- chlorinated monoclinic HfO2(-111), with 2.3 terminal Cl and 6.9 bridging Cl per nm², one impact of a neutral 25 eV Ar atom, incident along the normal, aimed at a point 0.1 Å from the highest Hf atom, on a line that passes 0.10 Å from Hf at the top and 1.27 Å from O 1.5 Å below the top, slab at 0 K, at the moment of the greatest force on the projectile: r2SCAN molecular dynamics (remark: one trajectory, not a mean) force on the projectile 54.6 eV/Å, distance from the projectile to the nearest Hf atom 1.64 Å, depth of the projectile (below the host's highest atom, negative above it) -1.55 Å, kinetic energy of the projectile 1.41 eV
- bare Pt(111), one impact of a neutral 14.3 eV Xe atom, incident at 45° from the normal, on a line that passes 0.89 Å from Pt at the top and 1.11 Å from Pt at the top, slab at 0 K, at the moment of the greatest force on the projectile: r2SCAN molecular dynamics (remark: one trajectory, not a mean) force on the projectile 28.3 eV/Å, distance from the projectile to the nearest Pt atom 1.95 Å, depth of the projectile (below the host's highest atom, negative above it) -1.78 Å, kinetic energy of the projectile 4.95 eV
- C(0001) (graphite), one impact of a neutral 14 eV Ar atom, incident at 45° from the normal, on a line that passes 1.26 Å from C at the top and 0.43 Å from C at the top, slab at 0 K, at the moment of the greatest force on the projectile: r2SCAN molecular dynamics (remark: one trajectory, not a mean) force on the projectile 11.7 eV/Å, distance from the projectile to the nearest C atom 2.06 Å, depth of the projectile (below the host's highest atom, negative above it) -1.74 Å, kinetic energy of the projectile 8.03 eV
- clean (100)-oriented tungsten surface, one impact of a neutral 8 eV He atom, incident along the normal, on a line that passes 1.45 Å from W at the top and 1.35 Å from W 1.5 Å below the top, slab at 0 K, at the moment of the greatest force on the projectile: r2SCAN molecular dynamics (remark: one trajectory, not a mean) force on the projectile 6.7 eV/Å, distance from the projectile to the nearest W atom 1.56 Å, depth of the projectile (below the host's highest atom, negative above it) -0.46 Å, kinetic energy of the projectile 4.80 eV
- Si(100)-(2×1), with one Br on each dimer atom, one impact of a neutral 50 eV Ar atom, incident along the normal, aimed at a point 0.1 Å from the highest atom, which is Br, on a line that passes 0.10 Å from Br 2.1 Å above the top and 0.70 Å from Si at the top, slab at 0 K, at the moment of the greatest force on the projectile: r2SCAN molecular dynamics (remark: one trajectory, not a mean) force on the projectile 120.6 eV/Å, distance from the projectile to the nearest Br atom 1.35 Å, depth of the projectile (below the host's highest atom, negative above it) -3.32 Å, kinetic energy of the projectile 6.62 eV
- amorphous SiO2 with 1.4 free OH groups per nm², one impact of a neutral 25 eV H atom, incident along the normal, aimed at a point 0.1 Å from the highest Si atom, on a line that passes 1.28 Å from O at the top and 1.96 Å from H 0.1 Å above the top, slab at 0 K, at the moment of the greatest force on the projectile: r2SCAN molecular dynamics (remark: the pseudopotentials make the closest collision's repulsion too low; one trajectory, not a mean; a learned potential made the glass) force on the projectile 93.8 eV/Å, distance from the projectile to the nearest Si atom 0.71 Å, depth of the projectile (below the host's highest atom, negative above it) 0.28 Å, kinetic energy of the projectile 0.90 eV
- rearranged form of amorphous Si3N4 with NH2 and NH, one impact of a neutral 35 eV Ar atom, incident along the normal, aimed at a point 0.1 Å from the middle of the widest gap between the top atoms, on a line that passes 1.87 Å from H 2.1 Å below the top and 0.54 Å from N 3.1 Å below the top, slab at 0 K, at the moment of the greatest force on the projectile: r2SCAN molecular dynamics (remark: one trajectory, not a mean; a learned potential made the glass) force on the projectile 26.9 eV/Å, distance from the projectile to the nearest N atom 1.61 Å